crystal  space group  method  net magnetic moment μ [μ_B/atom]
WTi3N4  Pmm2  optB88-vdW  0.2